First-principles data

DD-PBE0 on HSE06 geometries gives the Ir interstitial (Ir<sub>i</sub>) in α-quartz silica (charge 0, spin 1/2, about C1 symmetry, nucleus: O with 2 Si at 1.63 to 2.03 Å and 1 Ir at 1.97 Å, 1.97 Å from the atom with the most spin) an isotropic hyperfine parameter a for ¹⁷O of -3.24 MHz, an electron–nuclear dipolar coupling constant T for ¹⁷O (A∥ = A<sub>iso</sub> + 2T) of -5.46 MHz and a N↑ − N↓ in the atom's Voronoi cell of 0.026 electrons.

PBEsol on HSE06 geometries predicts that an O monovacancy next to a Ba-on-Hf substitution (VO–BaHf) in monoclinic hafnium oxide (charge +1, spin 1/2, on the O site with 3 Hf at a mean 2.08 Å, about C1 symmetry, nucleus: O with 2 Hf at 2.07 to 2.25 Å, 1 O at 2.31 Å and 1 Ba at 2.42 Å, with the most spin) (remark: this charge is never the stable one) has an isotropic hyperfine parameter a for ¹⁷O of -34.2 MHz, an electron–nuclear dipolar coupling constant T for ¹⁷O (A∥ = A<sub>iso</sub> + 2T) of -77.4 MHz, a ¹⁷O nuclear quadrupole coupling e²Qq/h of -8.03 MHz and a N↑ − N↓ in the atom's Voronoi cell of 0.507 electrons.

DD-PBE0 on HSE06 geometries predicts that a N-on-O substitution next to a N-on-O substitution (NO–NO) in θ-alumina (C2/m, no. 12) (charge +1, spin 1/2, on the O site with 3 Al at a mean 1.79 Å and the O site with 3 Al at a mean 1.79 Å, about C2h symmetry, nucleus: O with 4 Al at 1.76 to 2.00 Å, 2.61 Å from the atom with the most spin, mean of 4 alike) (remark: this charge is never the stable one) has an isotropic hyperfine parameter a for ¹⁷O of 2.36 MHz, an electron–nuclear dipolar coupling constant T for ¹⁷O (A∥ = A<sub>iso</sub> + 2T) of -0.62 MHz, a ¹⁷O nuclear quadrupole coupling e²Qq/h of 1.24 MHz and a N↑ − N↓ in the atom's Voronoi cell of 0.002 electrons.

r²SCAN on HSE06 geometries predicts that a W-on-Hf substitution next to a Sc-on-Hf substitution (WHf–ScHf) in ordered Hf<sub>0.5</sub>Zr<sub>0.5</sub>O<sub>2</sub> (Pc, no. 7) (polar orthorhombic phase, Hf and Zr in alternate (001) planes, charge 0, spin 1/2, about C1 symmetry, nucleus: O with 1 W at 1.94 Å, 1 Hf at 2.23 Å and 1 Zr at 2.23 Å, 1.94 Å from the atom with the most spin) (remark: in a test radical the isotropic part was over 25% off the all-electron value) has an isotropic hyperfine parameter a for ¹⁷O of -4.94 MHz and an electron–nuclear dipolar coupling constant T for ¹⁷O (A∥ = A<sub>iso</sub> + 2T) of -8.71 MHz.

HSE06 predicts that an In-on-Zr substitution (InZr) in monoclinic zirconia (charge +1, spin 1, about C1 symmetry, nucleus: O with 1 In at 2.08 Å and 2 Zr at 2.08 to 2.12 Å, 2.78 Å from the atom with the most spin) (remark: a lower, rearranged state exists) has an isotropic hyperfine parameter a for ¹⁷O of -6.00 MHz, an electron–nuclear dipolar coupling constant T for ¹⁷O (A∥ = A<sub>iso</sub> + 2T) of 2.94 MHz, a ¹⁷O nuclear quadrupole coupling e²Qq/h of -2.80 MHz, a quadrupole asymmetry parameter of 0.50, a N↑ − N↓ in the atom's Voronoi cell of 0.064 electrons and a s contribution to the site's PAW-sphere spin magnetisation of 0.002 electrons.

DD-PBE0 on HSE06 geometries gives a Li-on-Ga substitution (LiGa) in β-gallium oxide (C2/m, no. 12) (charge +1, spin 3/2, on the Ga site with 4 O at a mean 1.84 Å, about Cs symmetry, nucleus: O with 1 Li at 1.93 Å and 2 Ga at 2.03 Å, with the most spin) (remark: the ground state is unsure) an isotropic hyperfine parameter a for ¹⁷O of -16.9 MHz, an electron–nuclear dipolar coupling constant T for ¹⁷O (A∥ = A<sub>iso</sub> + 2T) of -45.0 MHz, a ¹⁷O nuclear quadrupole coupling e²Qq/h of -14.9 MHz and a N↑ − N↓ in the atom's Voronoi cell of 0.934 electrons.

PBEsol on HSE06 geometries gives a Ti-on-Hf substitution next to a La-on-Hf substitution (TiHf–LaHf) in hafnium silicate (HfSiO<sub>4</sub>) (I4<sub>1</sub>/amd, no. 141) (charge +1, spin 1, about C1 symmetry, nucleus: O with 1 Si at 1.65 Å and 1 Hf at 2.08 Å, 7.05 Å from the atom with the most spin) an isotropic hyperfine parameter a for ¹⁷O of -16.2 MHz, an electron–nuclear dipolar coupling constant T for ¹⁷O (A∥ = A<sub>iso</sub> + 2T) of -33.1 MHz, a ¹⁷O nuclear quadrupole coupling e²Qq/h of -6.02 MHz and a N↑ − N↓ in the atom's Voronoi cell of 0.416 electrons.

r²SCAN on HSE06 geometries gives a Co-on-Ti substitution (CoTi) in rutile (titanium dioxide) (charge -1, spin 2, about D2h symmetry, nucleus: O with 2 Ti at 1.90 Å and 1 Co at 2.01 Å, 2.01 Å from the atom with the most spin, mean of 4 alike) (remark: the ground state is unsure; in a test radical the isotropic part was over 25% off the all-electron value) an isotropic hyperfine parameter a for ¹⁷O of -14.5 MHz and an electron–nuclear dipolar coupling constant T for ¹⁷O (A∥ = A<sub>iso</sub> + 2T) of -2.91 MHz.

DD-PBE0 on HSE06 geometries gives a Rh-on-Ge substitution (RhGe) in rutile germanium dioxide (P4<sub>2</sub>/mnm, no. 136) (charge 0, spin 1/2, about D2h symmetry, nucleus: O with 2 Ge at 1.86 to 1.89 Å and 1 Rh at 1.95 Å, 1.95 Å from the atom with the most spin, mean of 4 alike) an isotropic hyperfine parameter a for ¹⁷O of -3.18 MHz, an electron–nuclear dipolar coupling constant T for ¹⁷O (A∥ = A<sub>iso</sub> + 2T) of -6.58 MHz, a ¹⁷O nuclear quadrupole coupling e²Qq/h of 8.21 MHz and a N↑ − N↓ in the atom's Voronoi cell of 0.030 electrons.

DD-PBE0 on HSE06 geometries gives a Zr-on-Y substitution next to a Zr-on-Y substitution (ZrY–ZrY) in bixbyite yttrium oxide (charge -1, spin 1/2, on the Y site with 6 O at a mean 2.28 Å and the Y site with 6 O at a mean 2.28 Å, about C1 symmetry, nucleus: O with 2 Zr at 2.16 to 2.33 Å and 2 Y at 2.27 to 2.30 Å, 2.16 Å from the atom with the most spin) an isotropic hyperfine parameter a for ¹⁷O of -6.55 MHz, an electron–nuclear dipolar coupling constant T for ¹⁷O (A∥ = A<sub>iso</sub> + 2T) of -3.64 MHz, a ¹⁷O nuclear quadrupole coupling e²Qq/h of -0.83 MHz and a N↑ − N↓ in the atom's Voronoi cell of 0.055 electrons.

PBEsol on HSE06 geometries predicts that the H interstitial next to a P-on-Si substitution (H<sub>i</sub>–P<sub>Si</sub>) in zircon (ZrSiO<sub>4</sub>) (charge -1, spin 1/2, about C1 symmetry, nucleus: O with 1 Si at 1.61 Å and 2 Zr at 2.20 to 2.22 Å, 2.22 Å from the atom with the most spin) (remark: this charge is never the stable one) has an isotropic hyperfine parameter a for ¹⁷O of 4.91 MHz, an electron–nuclear dipolar coupling constant T for ¹⁷O (A∥ = A<sub>iso</sub> + 2T) of -0.66 MHz and a N↑ − N↓ in the atom's Voronoi cell of 0.021 electrons.